Computed values

According to B3LYP-D4/C-PCM with 12 explicit outer waters, aqueous [Ru(C6H4O2)(OH)(H2O)3] (octahedral, doublet, ligand bound by 2 phenolic O; ligand, in any protonation state: catecholate) has a mean bond length from Ru to the ligand's phenolic O of 2.018 Å, an average Ru–OH bond length of 1.984 Å, an average ruthenium–water bond length of 2.124 Å, a number of H-bonds donated by the solute to the outer waters of 6 and a number of H-bonds accepted from outer-shell waters of 6.